Calculated properties

Compound, System, Theory, Remark, Distance from the Mn solute to the nearest Co atom [Å], Distance from the Mn solute to the nearest Si atom [Å], Distance from the Mn solute to the nearest Ru atom [Å], Q_Bader(Mn solute) [e], Hirshfeld magnetic moment of the Mn solute [μ_B], Manganese solute atomic volume from Voronoi analysis [Å3]
Mn-for-Si substitution at the Ru(0001)/Si-terminated CoSi₂(111) CSL interface, "lowest-energy site, 1 solute per 0.86 nm², 7:13 coincidence of surface cells, 5.2° rotation, Ru strained 2% and 2%", r2SCAN, "an idealized interface, with no sites tried inside the Ru", 2.36, 2.63, 2.70, 0.70, 3.33, 13.2